Simulation summary

At the r2SCAN+rVV10 level, pentakis(dimethylamido)tantalum adsorbed on a full inhibitor layer of aniline (bound by aniline → C6H6N* + ½ H2; 2.0 per nm²), less one molecule per cell, on bare W(110) surface (in-plane cell area 1.48 nm²) shows a minimum H(molecule)–W(surface) distance of 2.52 Å, a vertical position of the precursor's Ta atom relative to the topmost non-hydrogen atom of the unperturbed layer, positive above of 2.9 Å and a total Bader charge of the adsorbed molecule of -0.07 e.